Q: What does SevenNet-l3i5 (machine-learned potential) give for AlRuW₂ (No. 139) (remark: doubtful: the cell is unstable against strain in DFT)?
A: The elastic stiffness coefficient c44 is 87.19 GPa and the Hill-averaged Poisson ratio is 0.422.

Q: What does PBEsol+SOC give for D022-GaMn₃ (No. 139)?
A: The total magnetic moment per atom is 0.5 Bohr magnetons per atom.
In the lab, GaMn3 (I4/mmm) shows a saturation moment per atom of 0.26 μB (D022).

Task: estimate the r2SCAN meta-GGA result for SnC₇Si₄ (No. 1).
Answer: volume 13 A^3/atom

Q: What does PET-OMat-S (machine-learned potential) give for WNb₂TiP₄ (No. 25)?
A: The E_f is -0.9 eV atom⁻¹.

Q: What does GGA-PBEsol give for cubic cadmium(II) selenide (No. 216) (+2.4% biaxial strain in the (110) plane)?
A: The energy relative to the unstrained structure is 7.769 meV/atom and the mean in-plane normal stress in the tension-positive convention is 1.857 GPa.

Q: What does HSE06 hybrid DFT give for ZrSi₂C₃ (No. 44) (-1.2% biaxial strain in the (100) plane)?
A: The cell length a is 3.223 Å, the b-axis lattice constant is 9.789 Å, the cell length c is 4.501 Å, the density is 4.290 g/cm3, the avg. NN distance rNN is 1.911 Å and the shortest bond length from Zr to its first coordination sphere is 2.137 Å.

Q: What does DSH give for AgNa₂AsSe₄ (No. 82)?
A: The theoretical bandgap is 2.1 eV.

Task: estimate the r2SCAN meta-GGA result for SnIn₂Ni₃ (No. 191).
Answer: E_f -0.2 eV atom⁻¹

Q: What does r2SCAN+D3(BJ) give for Cu₂Y₂Mg₂As₃P (No. 8)?
A: The volume is 20 A^3/atom.

Task: estimate the r2SCAN meta-GGA result for InGaAl3N5 (Imm2).
Answer: volume 12 A^3/atom

Task: estimate the TM result for MoTiTaP₃ (No. 146).
Answer: volume 15 A^3/atom

Q: What does GGA-PBEsol give for InMn₂CuTe₄ (No. 121)?
A: The total magnetic moment per atom is 0.0 Bohr magnetons per atom.